rev-vdW-DF2 run on bare Rh(111), band of the antisymmetric deformation of CH3 bonded to Al and Rh (one mode per cell) at the reacting site after the step AlMe3 → AlMe2* + Me*, 1.0 nm² cell (remark: such values missed their lab check in r2SCAN+rVV10; the product may have lower forms) finished: harmonic frequency = 1357 cm^-1
r²SCAN with semicore states run on a-InGaO (In:Ga = 2:1), Ga atom (bonded to 4 O at 1.83 to 1.85 Å), quenched sample no. 4, free of defects (remark: such values missed their lab check; a learned potential made the glass) finished: ⁷¹Ga quadrupolar coupling constant C_Q = 15.0 MHz
DD-r²SCAN run on diamond cubic Si in Fd-3m, Te_Si-Te_Si complex, ground-state structure at each charge state q finished: V_rel (q = +2, EF = VBM) = 26.6 Å³, charge-state +2 relaxation volume, Fermi level pinned to the conduction band edge = 21.2 Å³, change in formation energy per unit tensile biaxial strain in the (001) plane for charge state +2 with the Fermi level at the valence band maximum = -208 meV/%, strain sensitivity of the defect formation energy under [110] uniaxial tensile stress, signed minimum over orientations (q = +2, Fermi level at VBM) = -123 meV/%, maximum strain derivative of the defect formation energy over orientations, uniaxial tension along [110], charge state +2, Fermi level at the VBM = -72 meV/%
DFT (r2SCAN) run on amorphous In-Zn oxide (In:Zn = 5:1), O atom (bonded to 3 In; 3.37 Å from the defect) at interstitial H (charge +1; as a hydroxyl; nearest metals In at 2.6 Å, In at 2.7 Å, In at 2.8 Å, In at 2.9 Å and In at 3.1 Å) (remark: such values missed their lab check; a learned potential made the glass) finished: ¹⁷O quadrupole coupling C_Q (eQV_zz/h) = 4.65 MHz, quadrupolar asymmetry parameter ηQ = 0.39
r²SCAN+SOC + a Boltzmann size-effect model run on Au3 Hf1 in Pmmn, averaged over crystallographic orientations, no grain boundaries, Fuchs-Sondheimer p = 0, b > a (remark: not checked against measurements; its bulk resistivity comes from a calculation that missed its lab check) finished: resistivity of a 5 nm wide square wire at 295 K = 60.8 uOhm cm, resistivity of a 10 nm wide square wire at 295 K = 43.2 uOhm cm, resistivity of a 20 nm wide square wire at 295 K = 34.5 uOhm cm, resistivity of a 50 nm wide square wire at 295 K = 29.6 uOhm cm
PBEsol on r²SCAN+rVV10 geometries run on short-circuited Pt(111)/wurtzite Al0.67Sc0.33N(0001)/Pt(111) capacitor, 8 cation planes thick, ordered alloy with zigzag chains of the rarer cation, fcc Pt strained to fit the film, single domain, with In in place of all the outermost cations at its top interface, at the bottom electrode (remark: the same calculation in r2SCAN+rVV10 missed its lab check; a band edge is near the Fermi level in r2SCAN+rVV10, so carriers may spill into the film; an interface reacted; includes any change in the interface's bonding) finished: ΔΦB for electrons (P away from electrode − P toward electrode) = -0.04 eV
hybrid DFT (HSE06) run on self-trapped holes (a peroxide at charge +2) in amorphous In-Ga-Zn oxide (In:Ga:Zn = 2:1:2), on atoms within a few Å of an O site at the valence band maximum (originally O–Zn 1.91 Å, O–Zn 1.95 Å, O–In 2.04 Å, O–Zn 2.22 Å) (remark: a learned potential made the glass; not checked against measurements, and a related check on crystals missed; a single hole may be bound too weakly; one site in one model) finished: effective two-electron correlation energy (U_eff) = -0.65 eV
HSE06 on r²SCAN+rVV10 geometries run on AbC-AbC-stacked parallel MgBr2 bilayer, stacking notation starts at the bottom, capitals mark anions (remark: not checked against measurements) finished: VBM at Γ relative to the vacuum level above = -8.162 eV, wavefunction weight on layer 1 from the bottom at the valence band edge Ev = 50 %, wavefunction weight on layer 2 from the bottom at the valence band edge Ev = 50 %, E_CBM(Γ) − E_vac (top side) = -2.246 eV, CBM weight on layer 1 from the bottom = 50 %, CBM weight on layer 2 from the bottom = 50 %
HSE06-D3(BJ)//r²SCAN+rVV10 run on hydroxylated α-cristobalite SiO2(101) (single silanols, 4.9 OH/nm²), reaction Zr-O-H* + GaMe3 → Zr-O-GaMe2* + CH4 (next cycle's ligand exchange; following O-H* + ZrCl4 → O-ZrCl3* + HCl and then O-ZrCl3* + H2O → O-ZrCl2(OH)* + HCl and then O-ZrCl2(OH)* + H2O → O-ZrCl(OH)2* + HCl and then O-ZrCl(OH)2* + H2O → O-Zr(OH)3* + HCl; the grafted Zr is bonded to one O and one OH of the surface), lateral cell size 1.63 nm² finished: vacuum-referenced LUMO level of the slab after the step and desorption of any gaseous product = -1.39 eV
r²SCAN ΔSCF on HSE06 geometries run on m-HfO2(001) on a-SiO2, Si atom (bonded to 1 H at 1.48 Å and 4 O at 1.67 to 1.76 Å; bonded to the added H; 4.7 Å into the amorphous SiO2 from the interface) at interstitial H (charge -1; 4.7 Å into the amorphous SiO2 from the interface) in a stack (remark: atoms' shifts narrowly missed their lab check; one small model of the interface; the frozen core made Si's shifts 12% too large in test molecules) finished: Si 2p chemical shift relative to the same atom in the absence of the defect = -2.21 eV
r²SCAN+rVV10 run on antipolar orthorhombic (Pbca) ZrO2 with N on 1.56% of the anion sites and F on 1.56% of the anion sites, Zr32O62NF supercell, zero stress finished: effective coordination of Zr atoms = 6.8, average first-shell bond length of Zr = 2.151 Å, effective coordination of O atoms = 3.4, average first-shell bond length of O = 2.148 Å, effective coordination of N atoms = 4.0, average first-shell bond length of N = 2.118 Å
r²SCAN with half a core hole run on amorphous mixed oxide of indium, gallium and zinc in the atomic proportions 1:2:1, O atom (neighbours Ga at 1.88 Å (which has 4 O), Zn at 1.98 Å (4 O), Zn at 2.04 Å (4 O), In at 2.48 Å (6 O)), non-defective cell, melt-quench realization 6, spectrum broadened by 1 eV, photon energies calibrated using the experimental ZnO peak (remark: such values missed their lab check; a learned potential made the glass) finished: onset energy of the oxygen K-edge NEXAFS spectrum at the 0.25 Mb level = 532.30 eV, center of mass of the O K-edge XAS spectrum between 528 and 548 eV = 538.62 eV, energy of the sole O K-edge XANES peak = 534.9 eV
r²SCAN + T-matrix run on zinc-blende GaSb, Cl_Sb defect, net charge +2 e (remark: not checked against measurements; the defect's scattering is probably a little low; a charged defect's resonance can depend on the cell's size; rough, as an atom is too loosely held to be harmonic) finished: ν_res, lowest resonant scattering frequency of phonons, sharp or broad, from phase shifts = 0.97 THz
DFT (r2SCAN) run on amorphous mixed oxide of indium, gallium and zinc in the atomic proportions 1:4:1, Ga atom (bonded to 5 O; 2.42 Å from the defect) at interstitial H (charge -1; as a hydroxyl; nearest metals Ga at 2.4 Å, Ga at 2.5 Å, In at 2.5 Å, Ga at 3.3 Å and Ga at 3.5 Å) (remark: such values missed their lab check; a learned potential made the glass; the structure isn't a minimum in HSE06; metals trap two of the electrons, and in HSE06 such forms are almost never as stable as charge +1; includes a lasting rearrangement of the glass) finished: ⁷¹Ga quadrupolar coupling constant C_Q = -10.3 MHz, quadrupolar asymmetry parameter ηQ = 0.68
TASK on r²SCAN geometries run on Tl-doped Si3Ge (P-4m2, 3.12% of Ge sites substituted, 3.8×10²⁰ cm⁻³), periodically doped ordered alloy, neutral impurities, r2SCAN cell parameters from before doping, excluding SOC (remark: the same calculation in HSE06 missed its lab check) finished: calculated Δ(EC − EV) on doping for the host-like band edges = -0.154 eV
DFT (r2SCAN) run on TiSi in Pnma, free-standing 2.93 nm thick (100) film, 36 atomic layers, both faces Ti-terminated and cut 0.86 Å above the next Si layer finished: density of states at the Fermi level = 0.314 states/(eV atom)
hybrid DFT (HSE06) run on wurtzite ZnO in P63mc, Cu on Zn's site next to N on O's site, charge -1, spin 1/2, about C3v symmetry, nucleus: Zn with 4 O at 1.95 to 1.99 Å, 3.22 Å from the atom with the most spin, mean of 6 alike finished: CQ(⁶⁷Zn) = -5.29 MHz, electric field gradient asymmetry parameter = 0.38, net unpaired spin inside the atomic Voronoi polyhedron = -0.001 electrons
r²SCAN on PBEsol geometries run on Co2 Si1 in Pnma, antisite mixing between the sublattices, chemical long-range order 0.91 (1 ordered, 0 random), spin-polarized from a ferromagnetic start (remark: any ferromagnetism of this host is weak, and may not be real; this functional tends to overestimate metals' moments) finished: density of states at the Fermi level = 0.50 states/(eV atom), total energy per atom referenced to the perfect lattice = 0.042 eV atom⁻¹
RPBE//rev-vdW-DF2 run on CH3 adsorbed on the silicon-terminated (112) face of tetragonal MoSi2 already covered with 19.4 molybdenum atoms per square nanometer, lateral cell area: 1.24 nm² (remark: the same calculation in rev-vdW-DF2 missed its lab check on clean surfaces; the surface itself rearranges; the layer rearranges into a lower form than its reference) finished: surface binding energy of the adsorbate, Eb (negative if bound) = -2.64 eV, adsorption energy penalty vs. the clean surface (positive = weaker binding) = -0.16 eV
hybrid DFT (HSE06) run on BN in F-43m, C on N's site next to C on N's site, in its lowest form at each charge (remark: not checked against measurements) finished: V_rel (q = +1, EF = VBM) = 4.5 Å³, charge-state +1 relaxation volume, Fermi level pinned to the conduction band edge = 5.1 Å³, (dE_f/dε_∥)_min over orientations, (001) biaxial strain, tension positive, q = +1, EF = E_VBM = -221 meV/%, maximum dE_f/dε over defect orientations for biaxial tensile strain in the (001) plane, q = +1, EF at the VBM = -94 meV/%, strain sensitivity of the defect formation energy under [110] uniaxial tensile stress, signed minimum over orientations (q = +1, Fermi level at VBM) = -129 meV/%, maximum strain derivative of the defect formation energy over orientations, uniaxial tension along [110], charge state +1, Fermi level at the VBM = 34 meV/%
HISS run on ZB GaAs, V_As-O_As complex, total spin moment of 0 μB in the +2 charge state and 1 μB in the +1 charge state, with a metastable structure in the +2 charge state (remark: one charge is never the lowest (negative U); such values missed their lab check) finished: structural relaxation energy of the q = +2 state from the atomic positions of the q = +1 state = 0.58 eV, SHR in charge state +2, from the geometry of charge state +1 = 49, energy of the effective phonon mode at charge +2, 1D configuration coordinate for the +2/+1 transition = 12 meV, structural relaxation energy of the q = +1 state from the atomic positions of the q = +2 state = 0.38 eV, SHR in charge state +1, from the geometry of charge state +2 = 43, energy of the effective phonon mode at charge +1, 1D configuration coordinate for the +2/+1 transition = 9 meV
hybrid DFT (HSE06) run on cubic ZnTe, H_i-Al_Zn complex, ground-state structure at each charge state q (remark: not checked against measurements) finished: lowest principal value of the force dipole tensor at defect charge q = 0 (positive when it dilates the crystal) = 0.3 eV, intermediate principal elastic dipole component, charge 0 (sign convention: positive = expansive) = 1.5 eV, largest eigenvalue of the defect force-dipole tensor at charge 0 (positive when the defect expands the lattice) = 1.5 eV
r²SCAN+rVV10//rev-vdW-DF2 run on loss of one H atom from adsorbed CHCHCHCHC to the surface, forming CCHCHCHC* and H*, on Si-terminated Mo5Si3(110) (remark: the same calculation in rev-vdW-DF2 missed its lab check) finished: ETS − EIS, with the adsorbed reactant as initial state = 0.73 eV
DFT (r2SCAN) run on Hf0.75Zr0.25O2 (polar orthorhombic Pca2₁) doped with Ga on 12.5% of the cation sublattice and charge-balanced by vacancies on 3.12% of O sites, zero pressure, one Hf21Zr7Ga4O62 SQS (remark: not checked against measurements; the polar phase is strongly distorted) finished: average ion-clamped dielectric constant ε∞ = 4.63